Calculated properties

formula	symmetry	system	method	result
Fe2Pt2Ni	I4mm	-	DFT-PBE	density of states within about 0.2 eV of the Fermi energy 0.864 states/eV per atom; near-E_F spin polarization -38.35 %; maximum local spin moment 2.804 μ_B
GeSi9	R3m	-2.25% biaxial strain in the (0001) plane	GFN1-xTB (tight binding)	total energy per atom referenced to zero strain 13.13 meV per atom; average in-plane stress (tensile positive) -4.351 GPa
TiTaGeSi3	C222	-	DFT-r2SCAN	d_max from Ti to its first coordination shell 3.264 Å
GaIn6P7	R3m	(0001) in-plane biaxial strain of -0.8%	PET-OMat-S (machine-learned potential)	total energy per atom referenced to zero strain 1.293 meV per atom; average in-plane stress (tensile positive) -1.044 GPa